DFT results

alpha-quartz SiO2 in P3221, Al on Si's site next to Ga on Si's site, charge -1, C1 symmetry, atom: the defect's Al, with 4 O as neighbours by HSE06 at r2SCAN's lattice => Einstein frequency along the stiffest axis (all other atoms fixed) 625 cm⁻¹
ScPdZn in Cmcm, r2SCAN structure, axes a < c < b by GGA-PBEsol => (ρ₀λ)_a, constant mean free path 10.3 ×10⁻¹⁶ Ω m², ρ₀λ product along b (constant mean free path approximation) 13.7 ×10⁻¹⁶ Ω m², ρ₀λ product along c (constant mean free path approximation) 13.9 ×10⁻¹⁶ Ω m², constant-mean-free-path ρλ (harmonic mean over the three principal axes) 12.4 ×10⁻¹⁶ Ω m²
reaction 3 Mo(PF3)6(g) + SiH3N(CH3)2(g) → Mo3Si(s) + 18 PF3(g) + CH3NCH2(g) + 2 H2(g) by r2SCAN+rVV10//rev-vdW-DF2 (remark: this method missed its lab check, putting depositions too far uphill) => reaction energy (electronic) 13.20 eV, Gibbs free energy of reaction at 200 °C and 1 bar partial pressure of each gas -1.34 eV, Gibbs free energy of reaction at 300 °C and 1 bar partial pressure of each gas -4.05 eV, Gibbs free energy of reaction at 400 °C and 1 bar partial pressure of each gas -6.72 eV
amorphous In-Ga-Zn-O (In:Ga:Zn = 1:1:4), Zn atom (bonded to 4 O at 1.87 to 2.13 Å) (the higher in coupling of 2 such), quenched sample no. 2, free of defects by HSE06 on r2SCAN geometries (remark: such values missed their lab check; a learned potential made the glass; the sign means little, as η is near 1) => C_Q (e²qQ/h) of ⁶⁷Zn -29.8 MHz
cubic Sc2O3, interstitial Al (Al_i) by r²SCAN => distance between Al and its nearest neighbor O in the +3 charge state 1.72 Å, distance between Al and its nearest neighbor O in the +1 charge state 1.80 Å, distance between Al and its nearest neighbor O in the 0 charge state 1.81 Å
gaseous RuO3⁻, doublet, anion of: ruthenium trioxide by ωB97M-V//ωB97X-D3(BJ) => electronic energy difference E(quartet) − E(doublet) 0.43 eV
V_O defect in amorphous In-Ga-Zn oxide, In/Ga/Zn = 2/3/1 by HSE06 (relaxed in HSE06) (remark: a learned potential made the glass; not checked against measurements; the RPA puts such levels lower in energy) => sample-to-sample standard deviation of the +2/0 charge-state transition level, between the ground-state sites of each charge 0.09 eV
aqueous B(OH)2-NHSiH3 + F⁻ reaction (B–N cleavage, SiBN cluster model), associative alternative to the lowest reaction path identified, at 1 M etchant with 3 more explicit waters by DLPNO-CCSD(T)/CBS//B3LYP-D4 plus ωB97M-V/SMD solvation (remark: this method missed its lab check) => free energy of activation ΔG_act (25 °C, max. rise from reactants or any prior minimum) 86.5 kJ mol⁻¹